DFT results

The (100) surface of Li2MgTiO4 in I-4m2 (10.1 Å film) was studied in SOGGA (remark: doubtful: it includes the strain energy of another functional's geometry), where its E_surf equals 0.82 J/m2. Se_Br in KIBr2 in R-3m, No. 166 (1 in 14) was studied in DD-r2SCANH (remark: doubtful), where its computed maximum gap around the Fermi energy equals 2.810 eV. the (11-20) ordered Cd0.6Zn0.4S0.4Te0.6 surface in R3m, No. 160 (8.5 Å film) was studied in PBEsol, where its E_surf equals 0.19 J/m2. The (100) surface of Ni3B in Cmcm (5.4 Å film) was studied in LDA (remark: doubtful: it includes the strain energy of another functional's geometry), where its E_surf equals 3.20 J/m2. A neutral Pd-on-Zn antisite in Pd2AuZn in P4/mmm (32-atom cell, from the pure elements) was studied in HSE06 (remark: doubtful: it includes the strain energy of another functional's geometry), where its energy of formation equals 1.44 eV. the (010) BiPd2Sr surface in Pna21, No. 33 (9.7 Å film) was studied in r²SCAN, where its E_surf equals 0.85 J/m2. Neutral Cd_i in cadmium polonide (CdPo) in F-43m, No. 216 (32-atom cell) was studied in r²SCAN, where its largest displacement of a host atom equals 0.171 Å. The (11-20) surface of MgCd2ZnSe4 in P3m1 (10.5 Å film) was studied in HSE06, where its ionization potential (IP) equals 6.42 eV.